Crystal; Symmetry; System; Theory; Result
NiWSi4; F222; -; PET-OMat-S (machine-learned potential); atomic volume 13 A^3/atom
SnGeSi2O8; P2/m; +1.2% biaxial strain in the (001) plane; AM05; computed lowest direct bandgap 1.987 eV
TaWB4; P-6m2; -; PET-OMat-S (machine-learned potential); bulk modulus B 295 GPa
GaAlAsSb; R3m; -0.8% biaxial strain in the (0001) plane; PET-OMat-S (machine-learned potential); atomic volume 27 A^3/atom